Simulation summary

Formula  Theory  Remark  Result
c-BN(110) with a LuPd(100) overlayer  r²SCAN+rVV10  this method failed a lab check: work of separation  work of interfacial separation 2.23 J m-2
BaO(100) with a Ge(100) overlayer  r²SCAN+rVV10  -  work of interfacial separation 1.47 J m-2; shortest distance across the interface 2.02 Å; interface dipole 3.68 eV
P63/mmc K3As(0001) on Pm-3m SrTiO3(110)  r²SCAN+rVV10  -  work of interfacial separation 0.504 J m-2; shortest distance across the interface 2.60 Å; interface dipole -1.85 eV
CuInSe2(110) with a Rb2O(110) overlayer  r²SCAN+rVV10  -  work of interfacial separation 1.11 J m-2; shortest distance across the interface 2.00 Å; interface dipole -2.58 eV
Cu(111) with a NbP(103) overlayer  r²SCAN+rVV10  -  work of interfacial separation 2.87 J m-2; shortest distance across the interface 2.21 Å; contact potential V_c 0.0351 eV
HfS3(001) with a Sb2Te3(0001) overlayer  r²SCAN+rVV10  -  work of interfacial separation 0.312 J m-2; shortest distance across the interface 3.74 Å; interface dipole -0.248 eV
P63/mmc Cd(10-10) on R-3m B13C2(01-12), fit 3  r²SCAN+rVV10  -  work of interfacial separation 2.46 J m-2; shortest distance across the interface 2.19 Å; contact potential V_c -1.25 eV
Pd(110) with a Co2MnAl(110) overlayer  r²SCAN+rVV10  -  work of interfacial separation 4.54 J m-2; shortest distance across the interface 2.48 Å; contact potential V_c 0.0882 eV
I41/amd Sn(110) on P4/nmm TaMoN(001)  r²SCAN+rVV10  -  work of interfacial separation 1.33 J m-2; shortest distance across the interface 2.97 Å; contact potential V_c 1.83 eV
hexagonal CdSe(10-10) with a NbP(103) overlayer  r²SCAN+rVV10  this method failed a lab check: work of separation  work of interfacial separation 0.672 J m-2
C2/c Ba2ZnO3(001) on F-43m VFeSb(100)  r²SCAN+rVV10  -  work of interfacial separation 1.60 J m-2; shortest distance across the interface 1.78 Å; interface dipole -1.88 eV
BaSnO3(110) with a BaSrTi2O6(100) [perovskite (110)] overlayer, coincidence cell 2  r²SCAN+rVV10  -  work of interfacial separation 3.03 J m-2; shortest distance across the interface 2.03 Å; interface dipole -0.377 eV
Ni2In3(01-11) with a Ho(0001) overlayer  r²SCAN+rVV10  -  work of interfacial separation 2.70 J m-2; shortest distance across the interface 2.63 Å; contact potential V_c -0.889 eV
R-3c LaAlO3(10-14) on R3c BiFeO3(11-20)  r²SCAN+rVV10  -  work of interfacial separation 3.16 J m-2; shortest distance across the interface 1.88 Å; interface dipole -0.768 eV
Pd2Si(0001) with a ThRh3(111) overlayer  r²SCAN+rVV10  -  work of interfacial separation 3.28 J m-2; shortest distance across the interface 2.27 Å; contact potential V_c -0.850 eV
Ni(111) on CaCO3(10−14) (calcite structure)  r²SCAN+rVV10  this method failed a lab check: a work of adhesion's change between two substrates  work of separation (WoS) 0.770 J m-2; work of adhesion (capped at twice the metal surface energy) 0.774 J m-2; contact angle 133 deg
Tl(0001) on In2O3(110) (bixbyite structure)  r²SCAN+rVV10  this method failed a lab check: a work of adhesion's change between two substrates  work of separation (WoS) 1.11 J m-2; work of adhesion (capped at twice the metal surface energy) 0.938 J m-2; contact angle 0 deg
SrO(100) with a RbTbSe2(0001) overlayer  r²SCAN+rVV10  -  work of interfacial separation 0.215 J m-2; shortest distance across the interface 2.91 Å; interface dipole -0.368 eV
bcc W(110) with a Rh2P(110) overlayer  r²SCAN+rVV10  -  work of interfacial separation 4.53 J m-2; shortest distance across the interface 2.59 Å; contact potential V_c -0.107 eV
rhombohedral BaTiO3(11-20) with a LaRh2(100) overlayer  r²SCAN+rVV10  this method failed a lab check: work of separation  work of interfacial separation 1.34 J m-2
ScAlN2(110) [wurtzite (10-10)] with an AlSb(110) overlayer  r²SCAN+rVV10  -  work of interfacial separation 1.36 J m-2; shortest distance across the interface 1.86 Å; interface dipole 2.18 eV
Fm-3m Pt(111) on Fm-3m VH2(111)  r²SCAN+rVV10  -  work of interfacial separation 3.29 J m-2; shortest distance across the interface 1.84 Å; contact potential V_c 1.24 eV
SnO2(100) with a NaI(100) overlayer  r²SCAN+rVV10  -  work of interfacial separation 0.268 J m-2; shortest distance across the interface 2.50 Å; interface dipole -0.306 eV
Zn(0001) on MgO(001) (rock salt structure)  r²SCAN+rVV10  this method failed a lab check: a work of adhesion's change between two substrates  work of separation (WoS) 0.580 J m-2; work of adhesion (capped at twice the metal surface energy) 0.585 J m-2; contact angle 89.3 deg